Calculated properties

Within LDA, a (112̄0)-oriented surface of AlBN₂ (No. 156) (4.3 Å thick film) (remark: doubtful: it includes the strain energy of another functional's geometry) is found to have a surface energy σ of 1.79 J/m^2.
The (010) surface of In2AlP2Sb (Imm2) (8.6 Å film) was studied in PBE, where its ionization potential equals 4.62 eV.
A (112̄0)-oriented surface of cadmium mercury telluride (CdHgTe₂) (No. 156) (9.4 Å thick film) was studied in MACE-MPA-0 (machine-learned potential), where its surface energy σ equals 0.10 J/m^2.
Within rev-vdW-DF2, a two-dimensional crystal of ScGe₂SbS₅ (No. 156) (1-layer-thick film) is found to have an effective mass of electrons of 1.11 mₑ.